Computed values

compound; space group; case; method; remark; isotropic hyperfine interaction with the ²⁹Si nucleus [MHz]; anisotropic ²⁹Si hyperfine constant b (A∥ = a + 2b) [MHz]
c-Si; -; Sb_Si-v_Si, charge 0, spin 1/2, about Cs symmetry, nucleus: Si with 3 Si at 2.36 to 2.50 Å, 3.67 Å from the atom with the most spin, mean of 2 alike; PBEsol on HSE06 geometries; "the ground state is unsure; the isotropic part lacks core polarization"; -17.6; -1.45
β-Si3N4; P63/m; interstitial Ta, charge -2, spin 1/2, about C1 symmetry, nucleus: Si with 4 N at 1.73 to 1.76 Å, 3.51 Å from the atom with the most spin; PBEsol on HSE06 geometries; "a lower, rearranged state exists; the isotropic part lacks core polarization"; -9.43; -0.27
3C-SiC; F-43m; vacancy of C, 3C polytype, charge +1, spin 1/2, about Cs symmetry, nucleus: Si with 4 C at 1.88 to 1.89 Å, 5.44 Å from the atom with the most spin, mean of 4 alike; DD-PBE0 on HSE06 geometries; the isotropic part lacks core polarization; -9.77; -1.24